Computed values

- plasma-free ALD of Cu metal on Cu(111) by successive pulses of [CuCl]3, CH3CH2I and H2, doses: 10 Pa for 2 s then 100 Pa for 10 s then 100 Pa for 10 s, with 5 s purges: a mean-field microkinetic model on r²SCAN+rVV10//rev-vdW-DF2 (worse than guessing on published processes) (remark: this model missed its lab check; growth may be false or begin too cold, as the functionals may put it too far downhill; no growth of Cu) net areal density of Cu atoms added per cycle at 100 °C 0.00 atoms/nm²